First-principles data

- NaFeTi₃O₈ [Cm]: r2SCAN+U electron density of states mass 10 m_e, effective density of conduction states at 300 K 8.3e+20 per cm³, distance to the next conduction band of its spin 0.01 eV, hole mass 6.0 m_e, hole density of states mass 9.2 m_e, effective density of valence states at 300 K 7e+20 per cm³
- KNaNbOF₅ [P4/nmm]: r2SCAN electron density of states mass 16 m_e, effective density of conduction states at 300 K 1.6e+21 per cm³, distance to the next conduction band 0.00 eV, hole mass 13 m_e, hole density of states mass 29 m_e, effective density of valence states at 300 K 3.9e+21 per cm³
- ZnSc₂S₄ [Fd-3m]: r2SCAN electron density of states mass 0.31 m_e, effective density of conduction states at 300 K 4.4e+18 per cm³, distance to the next conduction band 0.88 eV, hole mass 0.79 m_e, hole density of states mass 1.8 m_e, effective density of valence states at 300 K 6.3e+19 per cm³
- BaIn2P2 [R-3m]: r2SCAN+rVV10 electron density of states mass 0.20 m_e, effective density of conduction states at 300 K 2.2e+18 per cm³, distance to the next conduction band 0.58 eV, hole mass 0.16 m_e, hole density of states mass 0.23 m_e, effective density of valence states at 300 K 2.7e+18 per cm³
- C₈H₂₂I₆N₂Sn₂ [C2/c]: r2SCAN+rVV10 electron density of states mass 3.2 m_e, effective density of conduction states at 300 K 1.4e+20 per cm³, distance to the next conduction band 0.27 eV, hole mass 3.0 m_e, hole density of states mass 6.6 m_e, effective density of valence states at 300 K 4.3e+20 per cm³
- Na₂GeSe₃ [P2₁/c]: r2SCAN+rVV10 electron density of states mass 0.43 m_e, effective density of conduction states at 300 K 7e+18 per cm³, distance to the next conduction band 0.25 eV, hole mass 0.79 m_e, hole density of states mass 1.1 m_e, effective density of valence states at 300 K 2.7e+19 per cm³
- DyFeTeO₆ [P-31c]: r2SCAN+U electron density of states mass 15 m_e, effective density of conduction states at 300 K 1.5e+21 per cm³, distance to the next conduction band of its spin 0.00 eV, hole mass 8.5 m_e, hole density of states mass 13 m_e, effective density of valence states at 300 K 1.1e+21 per cm³
- RbGe₃P₃ [Pmc2₁]: r2SCAN+rVV10 electron density of states mass 0.50 m_e, effective density of conduction states at 300 K 9e+18 per cm³, distance to the next conduction band 0.77 eV, hole mass 1.0 m_e, hole density of states mass 2.0 m_e, effective density of valence states at 300 K 6.9e+19 per cm³
- Ag₂HgI₃Br [Cm]: r2SCAN+rVV10 electron density of states mass 0.27 m_e, effective density of conduction states at 300 K 3.6e+18 per cm³, distance to the next conduction band 1.87 eV, hole mass 1.3 m_e, hole density of states mass 2.8 m_e, effective density of valence states at 300 K 1.2e+20 per cm³
- CaRuO₃ [R-3]: r2SCAN electron density of states mass 33 m_e, effective density of conduction states at 300 K 4.7e+21 per cm³, distance to the next conduction band of its spin 0.00 eV, hole mass 5.6 m_e, hole density of states mass 12 m_e, effective density of valence states at 300 K 1e+21 per cm³
- Er₂OS₂ [P2₁/c]: r2SCAN electron density of states mass 5.7 m_e, effective density of conduction states at 300 K 3.4e+20 per cm³, distance to the next conduction band 0.00 eV, hole mass 1.1 m_e, hole density of states mass 1.3 m_e, effective density of valence states at 300 K 3.8e+19 per cm³
- LiHF₂ [R-3m]: r2SCAN electron density of states mass 0.75 m_e, effective density of conduction states at 300 K 1.6e+19 per cm³, distance to the next conduction band 4.84 eV, hole mass 4.5 m_e, hole density of states mass 14 m_e, effective density of valence states at 300 K 1.3e+21 per cm³
- C₄H₆O₃ [P2₁/c]: r2SCAN+rVV10 electron density of states mass 3.0 m_e, effective density of conduction states at 300 K 1.3e+20 per cm³, distance to the next conduction band 0.19 eV, hole mass 9.1 m_e, hole density of states mass 11 m_e, effective density of valence states at 300 K 9.2e+20 per cm³
- Sr₂NiPaO₆ [C2/m]: r2SCAN+U electron density of states mass 1.4 m_e, effective density of conduction states at 300 K 4.3e+19 per cm³, distance to the next conduction band of its spin 2.63 eV, distance to the conduction bottom of the other spin 1.93 eV, hole mass 1.1 m_e, hole density of states mass 1.0 m_e
- La₄Co₃RuO₁₂ [P-1]: r2SCAN+U electron density of states mass 6.6 m_e, effective density of conduction states at 300 K 4.2e+20 per cm³, distance to the next conduction band of its spin 0.01 eV, distance to the conduction bottom of the other spin 1.23 eV, hole mass 1.6 m_e, hole density of states mass 1.7 m_e
- C₁₆H₁₂N₂O [P-1]: r2SCAN+rVV10 electron density of states mass 2.9 m_e, effective density of conduction states at 300 K 1.2e+20 per cm³, distance to the next conduction band 0.04 eV, hole mass 13 m_e, hole density of states mass 7.7 m_e, effective density of valence states at 300 K 5.4e+20 per cm³
- K₂Li(SCN)₃ [Pna2₁]: r2SCAN electron density of states mass 5.6 m_e, effective density of conduction states at 300 K 3.3e+20 per cm³, distance to the next conduction band 0.00 eV, hole mass 3.5 m_e, hole density of states mass 5.6 m_e, effective density of valence states at 300 K 3.3e+20 per cm³
- Rb₃K₅Br₈ [R-3m]: r2SCAN+rVV10 electron density of states mass 0.38 m_e, effective density of conduction states at 300 K 5.9e+18 per cm³, distance to the next conduction band 1.07 eV, hole mass 3.1 m_e, hole density of states mass 5.6 m_e, effective density of valence states at 300 K 3.3e+20 per cm³
- AgRhF₄ [Cmmm]: r2SCAN electron density of states mass 8.6 m_e, effective density of conduction states at 300 K 6.4e+20 per cm³, distance to the next conduction band 0.90 eV, hole mass 2.2 m_e, hole density of states mass 7.0 m_e, effective density of valence states at 300 K 4.6e+20 per cm³
- SrGa₂Ge₂O₈ [P2₁/c]: r2SCAN electron density of states mass 0.41 m_e, effective density of conduction states at 300 K 6.6e+18 per cm³, distance to the next conduction band 1.73 eV, hole mass 9.7 m_e, hole density of states mass 7.0 m_e, effective density of valence states at 300 K 4.6e+20 per cm³
- Sr₂PtTiO₆ [P2₁/c]: r2SCAN electron density of states mass 2.6 m_e, effective density of conduction states at 300 K 1.1e+20 per cm³, distance to the next conduction band 0.00 eV, hole mass 2.7 m_e, hole density of states mass 8.3 m_e, effective density of valence states at 300 K 6e+20 per cm³
- RbOH [Cmc2₁]: r2SCAN electron density of states mass 0.41 m_e, effective density of conduction states at 300 K 6.7e+18 per cm³, distance to the next conduction band 1.48 eV, hole mass 2.9 m_e, hole density of states mass 5.0 m_e, effective density of valence states at 300 K 2.8e+20 per cm³
- C₄H₆F₄Li₂N₂O₁₁S₄ [P-1]: r2SCAN+rVV10 electron density of states mass 17 m_e, effective density of conduction states at 300 K 1.7e+21 per cm³, distance to the next conduction band 0.00 eV, hole density of states mass 24 m_e, effective density of valence states at 300 K 2.9e+21 per cm³, distance to the next valence band 0.00 eV
- KNbCl6 [C2/c]: r2SCAN+rVV10 electron density of states mass 4.2 m_e, effective density of conduction states at 300 K 2.2e+20 per cm³, distance to the next conduction band 0.00 eV, hole mass 5.1 m_e, hole density of states mass 13 m_e, effective density of valence states at 300 K 1.2e+21 per cm³